DFT results

When cleavage on the (110) plane of CdSe (F-43m) is calculated with r²SCAN (remark: this method missed its lab check; leaves out plastic flow and lattice trapping), the minimum Griffith mode-I fracture toughness over crack-front directions is 0.178 MPa m^0.5 and the maximum Griffith mode-I fracture toughness over crack-front directions is 0.197 MPa m^0.5.